First-principles data

ordered Hf0.25Zr0.75O2 in #115 (ε_biax = +1.6% in the (001) plane) was studied in GW (G₀W₀@PBE), where its theoretical smallest direct gap equals 5.428 eV.
MgCuO2 in #166 was studied in PET-OMat-S (machine-learned potential), where its lowest optical phonon at the zone centre (negative if imaginary) equals -129.8 cm⁻¹.
Within r²SCAN+rVV10, ordered HfS0.6Se1.4 in #156 is found to have a mean electron effective mass of 0.53 m_e.
Within MACE-MPA-0 (machine-learned potential), Sr2RuSnO6 in #87 (under uniaxial strain of +2.4% in the [100] direction) (remark: not the ground state) is found to have an energy relative to the unstrained cell of 3.432 meV/atom and a uniaxial stress, positive in tension of 3.475 GPa.
Within EAM (force field), Ag in #225 is found to have a bulk modulus of 104 GPa. In experiments on it, the bulk modulus is 101 GPa (fcc, 298 K).
Within DFT (PBEsol), Mg4PTe2Br in #25 is found to have a formation energy of -0.79 eV/atom.
CrTaO4 in #31 (FM ordering) was studied in r²SCANh, where its largest spin moment on one atom equals 2.364 μB.
Li2Sr2CTe in #31 (under uniaxial strain of -0.8% in the [100] direction) was studied in DFT (PBEsol), where its longest distance from Te to its first shell of neighbours equals 3.351 Å and its mean transverse strain equals 0.285 %.
Within DFT (PBEsol), rhombohedral LaGaO3 in R-3c (+1.5% biaxial strain in the (0001) plane) is found to have a lattice constant a of 5.609 Å, a lattice constant c of 13.14 Å, a density of 7.140 g/cm³, a mean distance to the nearest neighbour of 2.078 Å, a shortest distance from La to its first shell of neighbours of 2.413 Å and a longest distance from La to its first shell of neighbours of 2.413 Å. Experimentally, unstrained LaGaO3 (high-temperature, LaAlO3 type, R-3c) has a = 5.579, c = 13.54 Å (high-temperature phase, hexagonal axes). Experimentally, unstrained LaGaO3 (perovskite, Pnma) has a density of 7.208 g/cm³ (from unit-cell volume).
14H-SiC was studied in HSE06@PBE, where its theoretical band gap equals 2.75 eV. When SiC (phase not stated) is measured, the band gap is 3.23 eV (one of several polytypes).
Tl2InBr3 in Cmmm was studied in PET-MAD-S 1.6 (machine-learned potential), where its lowest optical phonon at the zone centre (negative if imaginary) equals -25.35 cm⁻¹.
Within r2SCAN meta-GGA, K2SrCdSb2 in #26 is found to have a formation energy of -0.79 eV/atom.
ordered Ga0.625Al0.375As0.5Sb0.5 in #8 (under uniaxial strain of +1% in the [100] direction) was studied in SevenNet-l3i5 (machine-learned potential), where its volume equals 26.9 Å³/atom.
Within SevenNet-l3i5 (machine-learned potential), MnCoPt3Ni3 in #115 is found to have a shear modulus (Hill average) of 84.86 GPa, a Young's modulus (Hill average) of 224.6 GPa, an elastic constant C11 of 290.9 GPa, an elastic constant C12 of 174.3 GPa, an elastic constant C13 of 179.7 GPa and an elastic constant C33 of 259.9 GPa.
Within PET-OMAD-S+D3(BJ) (machine-learned potential), a two-dimensional crystal of VReSe2S2 (in-plane uniaxial ε = -1%, ⊥ shortest lattice translation) is found to have an energy relative to the unstrained cell of 0.778 meV/atom and a uniaxial stress, positive in tension of -0.953 N/m.
Within DFT-LDA, CoSi in #225 (remark: doubtful: it includes the strain energy of another functional's geometry) is found to have an energy relative to the P213 structure of 768.3 meV/atom.
Within HSE06 hybrid DFT, a sheet of VOBr (on the lattice of TiOBr) (remark: doubtful: this k-mesh is coarse for a metal) is found to have an ionization energy of 6.99 eV.
Within MACE-MPA-0 (machine-learned potential), Pb2ZrHfO6 in P4mm is found to have a formation energy of -2.65 eV/atom.
HgClI in #115 was studied in TPSS, where its theoretical smallest direct gap equals 0.929 eV.
Within LAK, Ge2ZrSnO6 in #160 (ε_biax = -1% in the (10-10) plane) is found to have an energy relative to the unstrained cell of 1.933 meV/atom and a mean in-plane stress, positive in tension of -1.849 GPa.
Within DFT (PBE), Pd3Ni4 in #166 (NM calculation) is found to have a theoretical band gap of 0.00 eV.
Within DFT (PBEsol), Pt3Ni3GeSi2 in #6 is found to have a volume of 13.0 Å³/atom.
Ti2NbAl5 in Pmm2 (-3% biaxial strain in the (100) plane) was studied in DFT (PBE), where its volume equals 15.6 Å³/atom.
Within DFT (PBE), KO4I in I41/a is found to have a theoretical smallest direct gap of 2.368 eV.